Simulation summary

Compound	Space group	Functional	Calculated minimum direct band gap [eV]
InScZnO4	R3m	RPBE	2.148